| formula | symmetry | case | method | remark | result |
|---|---|---|---|---|---|
| cubic Y2O3 | Ia-3 | Cl on O's site, charge 0, spin 1/2, about C1 symmetry, nucleus: Y with 5 O at 2.18 to 2.44 Å and 1 Cl at 2.64 Å, with the most spin | HSE06 | - | Voronoi spin population of the atom 0.269 electrons; net s-electron spin within the atom's projector augmented-wave sphere 0.019 electrons; p-orbital spin population in the atom's PAW sphere 0.040 electrons; integrated d spin density inside the atomic PAW sphere 0.132 electrons; f-projected spin magnetization within the atom's PAW sphere 0.004 electrons |
| monoclinic HfO2 | P21/c | Sr on Hf's site, charge -1, spin 1/2, about C1 symmetry, nucleus: Hf with 7 O at 2.03 to 2.28 Å, 3.89 Å from the atom with the most spin | HSE06 | this charge is never the stable one | Voronoi spin population of the atom 0.006 electrons; p-orbital spin population in the atom's PAW sphere 0.002 electrons; integrated d spin density inside the atomic PAW sphere 0.004 electrons |
| wurtzite ZnO | P63mc | Ir on Zn's site, charge +1, spin 1, about Cs symmetry, nucleus: Ir with 5 O at 2.01 to 2.14 Å, part of the defect and with the most spin | r2SCAN on HSE06 geometries | - | Voronoi spin population of the atom 1.355 electrons |
| α-quartz SiO2 | P3221 | Ge on Si's site next to S on O's site, charge -1, spin 1/2, about C1 symmetry, nucleus: Si with 4 O at 1.58 to 1.63 Å, 3.22 Å from the atom with the most spin | DD-PBE0 on HSE06 geometries | a lower, rearranged state exists | Voronoi spin population of the atom 0.003 electrons |
| α-gallium nitride | - | indium–manganese complex (In_Ga–Mn_Ga), charge 0, spin 2, about Cs symmetry, nucleus: Mn with 4 N at 1.92 to 2.03 Å, part of the defect and with the most spin | r2SCAN on HSE06 geometries | - | Voronoi spin population of the atom 3.697 electrons |
| cubic gallium phosphide | - | vacancy–hydrogen complex (Va_P–H_i), charge +1, spin 1/2, about Cs symmetry, nucleus: Ga with 4 P at 2.36 Å, 3.86 Å from the atom with the most spin | r2SCAN on HSE06 geometries | this charge is never the stable one | Voronoi spin population of the atom 0.021 electrons |
| zinc-blende SiGe | - | selenium-on-silicon substitution (Se_Si), an ordered alloy, charge +1, spin 1/2, about Td symmetry, nucleus: Ge with 4 Si at 2.40 Å, 3.93 Å from the atom with the most spin, mean of 12 alike | HSE06 | - | Voronoi spin population of the atom 0.003 electrons; net s-electron spin within the atom's projector augmented-wave sphere 0.001 electrons |
| diamond cubic silicon | - | boron–tellurium complex (B_Si–Te_Si), charge 0, spin 1/2, about Cs symmetry, nucleus: Te with 1 B at 2.40 Å and 3 Si at 2.64 to 2.66 Å, part of the defect, 2.66 Å from the atom with the most spin | HSE06 | the cell is far too small for this state; sensitive to the k-mesh | Voronoi spin population of the atom 0.015 electrons; net s-electron spin within the atom's projector augmented-wave sphere 0.038 electrons; p-orbital spin population in the atom's PAW sphere -0.018 electrons; integrated d spin density inside the atomic PAW sphere 0.001 electrons |
| 4H-silicon carbide | - | arsenic-on-silicon substitution adjacent to a vanadium-on-silicon substitution, 4H polytype, charge 0, spin 1, on the hexagonal site of Si and the quasi-cubic site of Si, about Cs symmetry, nucleus: Si with 4 C at 1.83 to 1.91 Å, 3.1 Å from the atom with the most spin, mean of 2 alike | HSE06 | - | Voronoi spin population of the atom 0.008 electrons; net s-electron spin within the atom's projector augmented-wave sphere 0.003 electrons; p-orbital spin population in the atom's PAW sphere 0.004 electrons; integrated d spin density inside the atomic PAW sphere -0.001 electrons |
| hexagonal lanthanum oxide | P-3m1 | hafnium–strontium complex (Hf_La–Sr_La), charge +1, spin 1/2, about C1 symmetry, nucleus: La with 7 O at 2.33 to 2.75 Å, 2.66 Å from the atom with the most spin | PBEsol on HSE06 geometries | a lower, rearranged state exists | Voronoi spin population of the atom 0.009 electrons |
| hafnon (hafnium silicate) | - | silicon–vacancy complex (Si_Hf–Va_Hf), charge -1, spin 1/2, about C1 symmetry, nucleus: Si with 4 O at 1.62 to 1.63 Å, 3.49 Å from the atom with the most spin | DD-PBE0 on HSE06 geometries | - | Voronoi spin population of the atom 0.000 electrons |
| sapphire (alumina) | - | carbon–magnesium complex (C_Al–Mg_Al), charge -1, spin 1/2, about C1 symmetry, nucleus: C with 3 O at 1.37 to 1.41 Å, part of the defect and with the most spin | r2SCAN on HSE06 geometries | - | Voronoi spin population of the atom 0.719 electrons |
| HZO | Pc | fluorine–gallium complex (F_O–Ga_Hf), polar orthorhombic phase, Hf and Zr in alternate (001) planes, charge -1, spin 1/2, on the O site with 2 Hf and 1 Zr at a mean 2.11 Å, about C1 symmetry, nucleus: Hf with 7 O at 2.04 to 2.26 Å, 3.5 Å from the atom with the most spin | HSE06 | this charge is never the stable one | Voronoi spin population of the atom 0.006 electrons; integrated d spin density inside the atomic PAW sphere 0.006 electrons |
| zinc-blende gallium arsenide | F-43m | gallium–oxygen complex (Ga_As–O_As), charge 0, spin 1/2, about C1 symmetry, nucleus: Ga with 3 As at 2.46 to 2.50 Å and 1 Ga at 2.49 Å, 2.49 Å from the atom with the most spin | DD-PBE0 on HSE06 geometries | - | Voronoi spin population of the atom 0.081 electrons |
| zircon (ZrSiO4) | - | oxygen divacancy (Va_O–Va_O), charge +1, spin 1/2, about C2v symmetry, nucleus: Si with 4 O at 1.63 to 1.65 Å, 5.47 Å from the atom with the most spin, mean of 2 alike | PBEsol on HSE06 geometries | - | Voronoi spin population of the atom 0.003 electrons |
| m-zirconia | - | chlorine–yttrium complex (Cl_O–Y_Zr), charge -1, spin 1/2, on the O site with 3 Zr at a mean 2.09 Å, about C1 symmetry, nucleus: Zr with 7 O at 2.06 to 2.29 Å, 3.11 Å from the atom with the most spin | HSE06 | - | Voronoi spin population of the atom 0.178 electrons; net s-electron spin within the atom's projector augmented-wave sphere 0.013 electrons; p-orbital spin population in the atom's PAW sphere 0.001 electrons; integrated d spin density inside the atomic PAW sphere 0.123 electrons; f-projected spin magnetization within the atom's PAW sphere 0.001 electrons |